Simulation summary

rev-vdW-DF2//r²SCAN+rVV10 run on Si(110) with a monolayer of H (one on each outermost Si atom), etch step (*Si)(*SiH)2SiH + H2O(g) → (*SiH)2SiH(OH) + *SiH (H2O breaking the Si-Si back bond), 1.25 nm² cell (remark: not checked against measurements) finished: adsorption energy before reaction (negative if bound) = -0.13 eV, reaction energy (from the separated reactants to the product) = -0.16 eV
ωB97M-V//r²SCAN+rVV10 with a CCSD(T) cluster correction run on hydroxylated α-quartz SiO2(0001) with 9.7 geminal silanols per nm², etch step (*O)SiF3 + HF(g) → *OH + SiF4(g) (HF breaking the last Si-O back bond; once the site has reacted with 1 HF), 1.44 nm² cell (remark: not checked against measurements) finished: adsorption energy before reaction (negative if bound) = -0.44 eV, reaction energy (from the separated reactants to the separated products) = -0.23 eV, reaction energy (from the separated reactants to the adsorbed products, before desorption) = -0.54 eV, desorption energy of the gaseous product = 0.32 eV